Q: What does r²SCAN give for a statistically disordered mixed crystal of Ca1.8Ba0.2CuO3 (space group Immm)?
A: The mixing energy is 27.5 meV/atom, the symmetric Margules parameter W is 0.918 eV per shared site, the net spin magnetization is 0.00 μB per atom, the D_calc is 4.53 g/cm³ and the (V − V_Vegard)/V_Vegard is 0.6 %.

Q: What does r²SCAN give for a statistically disordered mixed crystal of Lu2Ru0.25Sn1.75O7 (space group Fd-3m)?
A: The mixing energy is 2.9 meV/atom, the symmetric Margules parameter W is 0.146 eV per shared site, the net spin magnetization is 0.00 μB per atom, the D_calc is 8.53 g/cm³ and the (V − V_Vegard)/V_Vegard is 0.0 %.